Simulation summary

compound & space group & method & result \\
\hline
Ca$_2$CrO$_4$ & I4/mmm, no. 139 & PBEsol+DMFT & largest lasting moment of a d shell in the paramagnet 1.691 μB; largest instantaneous moment of a d shell 2.252 μB; mass enhancement of the quasiparticles 3.377 \\
V$_3$Pt & Pm$\bar{3}$m, no. 221 & PBEsol+DMFT & largest lasting moment of a d shell in the paramagnet 0.472 μB; largest instantaneous moment of a d shell 1.967 μB; mass enhancement of the quasiparticles 1.464 \\
MoAu$_4$ & C2/m, no. 12 & PBEsol+DMFT & largest lasting moment of a d shell in the paramagnet 1.539 μB; largest instantaneous moment of a d shell 2.364 μB \\
FeMnS$_3$ & P2$_1$/m, no. 11 & PBEsol+DMFT & largest lasting moment of a d shell in the paramagnet 2.383 μB; largest instantaneous moment of a d shell 2.831 μB \\